Computed values

Within r2SCAN+U+rVV10, SnTiGaCl₆ (C2, monoclinic) is found to have a Ti magnetic moment of 0.83 μ_B.
Fe₂Ta₄N (Fd3̄m, cubic) was studied in r2SCAN, where its Fe magnetic moment equals 2.37 μ_B.
PuCaNa₂F₈ (I4̄m2, tetragonal) was studied in r2SCAN, where its Pu magnetic moment equals 3.59 μ_B.
Within r2SCAN+U, PuNiNa₂O₆ (P2₁/c, monoclinic) is found to have a Ni magnetic moment of 1.04 μ_B and a Pu magnetic moment of 1.33 μ_B.
Within r2SCAN, VCrNa₂Se₄ (P2/m, monoclinic) is found to have a Cr magnetic moment of 2.99 μ_B and a V magnetic moment of 1.88 μ_B.
PuPbCsCl₆ (P1, triclinic) was studied in r2SCAN+rVV10, where its Pu magnetic moment equals 4.70 μ_B.
Within r2SCAN, Hg₂CuAgF₈ (P1̄, triclinic) is found to have an Ag magnetic moment of 0.54 μ_B and a Cu magnetic moment of -0.71 μ_B.
SnRu₂NiSc₄ (R3̄m, rhombohedral) was studied in r2SCAN, where its Ni magnetic moment equals 0.54 μ_B, its Ru magnetic moment equals 0.27 μ_B and its Sn magnetic moment equals 0.04 μ_B.
Within r2SCAN, PdAg₃F₈ (R3̄m, rhombohedral) is found to have an Ag magnetic moment of 0.22 μ_B.
Within r2SCAN, Ni₂Fe₂Cr (P1̄, triclinic) is found to have a Cr magnetic moment of -2.77 μ_B.
Ni12CuZn3 (P4/mmm) was studied in r2SCAN, where its Cu magnetic moment equals 0.05 μ_B.
Within r2SCAN, Fe₃MnAs₄ (Pm, monoclinic) is found to have a Mn magnetic moment of 3.20 μ_B.
Within r2SCAN, Co₅Fe₁₂Ce₂ (R3̄m, rhombohedral) is found to have a Ce magnetic moment of -1.06 μ_B.
Within r2SCAN, CuPuPF (P4/nmm, tetragonal) is found to have a Pu magnetic moment of 4.58 μ_B, a Cu magnetic moment of -0.06 μ_B and a P magnetic moment of -0.09 μ_B.
Within r2SCAN, monazite europium orthophosphate is found to have a Eu magnetic moment of 6.01 μ_B.
InCoTi (P6̄2m, hexagonal) was studied in r2SCAN, where its Ti magnetic moment equals -0.08 μ_B.
Ba6PuO8 (Fm-3m) was studied in r2SCAN+U, where its Pu magnetic moment equals 3.59 μ_B.
CrSc₂F₈ (C2/m, monoclinic) was studied in r2SCAN+U, where its Cr magnetic moment equals 3.08 μ_B.
UY₃Rb₄Se₈ (R3̄m, rhombohedral) was studied in r2SCAN+rVV10, where its U magnetic moment equals 2.63 μ_B.
Cu₃O₂ (R3̄m, rhombohedral) was studied in r2SCAN, where its Cu magnetic moment equals 0.25 μ_B and its O magnetic moment equals 0.10 μ_B.
Within r2SCAN+U, U₂Tl₅Br₁₂ (C2/m, monoclinic) is found to have a U magnetic moment of 2.34 μ_B.
ZnPt₃Co₂ (P4/mmm, tetragonal) was studied in r2SCAN, where its Co magnetic moment equals 2.23 μ_B.
Within r2SCAN, NbVMoFe (F-43m) is found to have a Nb magnetic moment of -0.35 μ_B, a V magnetic moment of -1.23 μ_B, a Mo magnetic moment of 0.41 μ_B and a Fe magnetic moment of 2.43 μ_B.
WBiO₄ (Cmcm, orthorhombic) was studied in r2SCAN+U, where its W magnetic moment equals 0.50 μ_B.
BiEu₂Ca₂AsO (I4mm, tetragonal) was studied in r2SCAN+rVV10, where its Bi magnetic moment equals -0.06 μ_B and its As magnetic moment equals -0.07 μ_B.
Within r2SCAN+rVV10, MnCoRb₂Se₄ (Fddd, orthorhombic) is found to have a Co magnetic moment of 2.41 μ_B, a Mn magnetic moment of -3.40 μ_B and a Se magnetic moment of 0.17 μ_B.
La5Sn3C (P63/mcm) was studied in r2SCAN, where its Sn magnetic moment equals 0.05 μ_B and its C magnetic moment equals 0.07 μ_B.
Cu₂KCl₄ (Fddd, orthorhombic) was studied in r2SCAN+rVV10, where its Cu magnetic moment equals 0.34 μ_B and its Cl magnetic moment equals 0.07 μ_B.
PtYCa₂O₆ (P2₁/c, monoclinic) was studied in r2SCAN, where its Pt magnetic moment equals 0.34 μ_B.
WTi (P4/nmm, tetragonal) was studied in r2SCAN, where its Ti magnetic moment equals 0.56 μ_B and its W magnetic moment equals -0.05 μ_B.
MnCoZnGa (I-42m) was studied in r2SCAN, where its Zn magnetic moment equals -0.04 μ_B and its Ga magnetic moment equals -0.07 μ_B.
Within r2SCAN+rVV10, ZnEuNa₂Sb₂ (Pmc2₁, orthorhombic) is found to have a Eu magnetic moment of 6.86 μ_B.